crystal & space group & case & functional & remark & result & lab value \\
\hline
rock-salt SrTe & Fm$\bar{3}$m & +1.6% equibiaxial strain in (001) & LDA (VWN) & - & direction-averaged hole mass m$_h$ (harmonic mean) 0.329 m0 & - \\
cubic perovskite CsCdF3 & Pm-3m & - & DFT-PBE & doubtful & direction-averaged hole mass m$_h$ (harmonic mean) 0.977 m0 & - \\
wurtzite BAs & - & - & DFT-PBEsol & - & direction-averaged hole mass m$_h$ (harmonic mean) 0.296 m0 & - \\
Ca2PI & R-3m & - & DFT-PBEsol & - & direction-averaged hole mass m$_h$ (harmonic mean) 0.639 m0 & - \\
CaAgTeF & P4/nmm & - & DFT (LDA) & doubtful & direction-averaged hole mass m$_h$ (harmonic mean) 0.409 m0 & - \\
Al$_2$CaC$_2$ & P$\bar{3}$m1 & - & LAK & - & direction-averaged hole mass m$_h$ (harmonic mean) 0.484 m0 & - \\
Zn$_2$MgO$_3$ & I$\bar{4}$m2 & - & MS2 & - & direction-averaged hole mass m$_h$ (harmonic mean) 0.703 m0 & - \\
MgGeN$_2$ & P3m1 & -1.5% equibiaxial strain in (0001) & DFT (r2SCAN) & doubtful & direction-averaged hole mass m$_h$ (harmonic mean) 0.699 m0 & - \\
cadmoselite (CdSe) & - & pressure: 2 GPa & DFT (LDA) & - & direction-averaged hole mass m$_h$ (harmonic mean) 0.143 m0 & CdSe (P63mc) at ambient pressure: hole mass = 0.6 m_e \\
antifluorite Na$_2$Se & Fm$\bar{3}$m & - & DFT-PBEsol & doubtful & direction-averaged hole mass m$_h$ (harmonic mean) 0.730 m0 & - \\
rutile MgF2 & P42/mnm & +1% uniaxial strain along [001] & DFT-PBEsol & - & direction-averaged hole mass m$_h$ (harmonic mean) 2.968 m0; strain-induced change in total energy 0.346 meV per atom; uniaxial tensile stress (negative in compression) 1.579 GPa & - \\
rock-salt BaS & Fm-3m & - & DFT-PBEsol & - & direction-averaged hole mass m$_h$ (harmonic mean) 0.550 m0; polycrystalline shear modulus in the Voigt-Reuss-Hill approximation 26.08 GPa; E$_{VRH}$ 65.95 GPa; single-crystal elastic constant C11 104.8 GPa; single-crystal elastic constant C12 17.61 GPa & - \\